Calculations on RuSi (P2₁/c) with r2SCAN yield a ⟨d_NN⟩ (Ru site, 13-fold coordination) of 2.697 Å.